DFT results

HSE06 predicts that a N(O) center in alpha-quartz SiO2 (P3_221) (ground-state configuration in each charge state) (remark: not checked against measurements) has a transition level above valence band (+1/0) of 1.34 eV, a pressure coefficient of the transition level's height above the valence band (+1/0) of -5 meV/GPa and a pressure coefficient of the transition level's depth below the conduction band (+1/0) of 110 meV/GPa.

r²SCAN gives an O atom (bonded to 2 In and 2 Zn at 1.95 to 2.27 Å) in amorphous InGaZnO4 generated with a cooling rate of 270 K/ps (non-defective cell, melt-quench realization 2) (remark: such values missed their lab check; a learned potential made the glass) a quadrupole coupling C_Q of ¹⁷O of 2.48 MHz and a field-gradient asymmetry η of 0.30.